Calculated properties

Crystal & System & Method & Remark & Oxygen-17 quadrupolar coupling C_Q [MHz] \\
\hline
InGaZnO$_{4}$ with an amorphous structure & O atom (bonded to 2 In, 1 Ga and 1 Zn; to 1 In, 1 Ga and 1 Zn without the defect; 3.51 Å from the defect) at an O vacancy (charge +2; the missing O was bonded to 1 In, 1 Ga and 2 Zn; nearest metals Zn at 1.9 Å, Ga at 2.1 Å, Zn at 2.5 Å, In at 3.0 Å and Ga at 3.1 Å) & LAK on r2SCAN geometries & such values missed their lab check; a learned potential made the glass; the sign means little, as η is near 1 & -2.87 \\